monoclinic Mo3O12W (space group Pm, monoclinic), sheared by +2.25% between the [010] and [100] axes; LDA; electron band mass: 0.85 m₀
MgHgIn4S8 (space group F-43m); GLLB-SC; electron band mass: 0.13 m₀
tetragonal GaO6TaZr (space group P4_2nm, tetragonal), at 7.5 GPa; GLLB-SC; electron band mass: 1.07 m₀
orthorhombic zirconium titanate (space group Cmmm, orthorhombic), (001) biaxial strain, ε = -0.5%; PBEsol (remark: doubtful: the result may have an error that comes from the set-up or the analysis); electron band mass: 0.95 m₀
orthorhombic B3N2P (space group Imm2, orthorhombic); GFN1-xTB (tight binding); electron band mass: 0.65 m₀
trigonal Cd2Se3Zn (space group P3m1, trigonal), +1.5% biaxial strain in (11-20), no Poisson relaxation; PBEsol; electron band mass: 0.06 m₀
orthorhombic Be3HgS2Se2 (space group Pmm2, orthorhombic), (010) biaxial strain, ε = +1%; r²SCAN+SOC; electron band mass: 0.29 m₀
orthorhombic Pb2SSe (space group Pmm2, orthorhombic); PW91; electron band mass: 0.13 m₀
orthorhombic CaO6PbSn2 (space group Pmm2, orthorhombic); PBE+D3(BJ); electron band mass: 0.25 m₀
S4Se2Sn3, 2D sheet, uniaxial strain εyy = +1.5%, y in-plane and ⊥ shortest lattice vector; PBE+D3; electron band mass: 0.35 m₀
Pb2BiNbO6 (space group Pmm2), on the lattice of Ba2BiNbO6; PBE; electron band mass: 0.46 m₀
orthorhombic sodium lanthanum titanate (space group Pmm2, orthorhombic); r2SCAN (remark: doubtful); electron band mass: 0.64 m₀